First-principles data

Np2Pt2Sn (P4/mbm) by LDA (VWN) => net spin moment 1.43 μ_B/atom
rutile VO2, -2.4% uniaxial strain parallel to [110] by OFR2 => net spin moment 0.33 μ_B/atom
Ti3VSe8 (P-3m1) by BEEF-vdW => net spin moment 0.09 μ_B/atom
TiPt2CoGe2 (P-6m2) by DFT (PBEsol) => net spin moment 0.14 μ_B/atom
EuMg5 (P6/mmm) by r2SCAN meta-GGA => net spin moment 1.24 μ_B/atom
Gd2CrO6 (I-42m) by r2SCAN meta-GGA => net spin moment 1.56 μ_B/atom
Mn3Ge (Pm-3m), +4.5% [001]/[110] shear strain by PBEsol+SOC => net spin moment 1.25 μ_B/atom [measured: unstrained Mn3Ge (D0_22, I4/mmm): saturation moment per atom = 0.23 μB (298 K, composition Mn3.4Ge)]
Cr2ZrS4 (C2/m), FM state by DFT-LDA => net spin moment 0.94 μ_B/atom
Fe2Ga2O5 (P-3m1) by rVV10 => net spin moment 0.91 μ_B/atom
PdNi5 (P-62m), at the lattice parameters of MnNi5 by HLE17 => net spin moment 0.55 μ_B/atom
Mn3Pt5 (P4/mmm) by DFT (PBEsol) (remark: not the ground state) => net spin moment 1.49 μ_B/atom
TcCl6 (P-31m) by rev-vdW-DF2 => net spin moment 0.14 μ_B/atom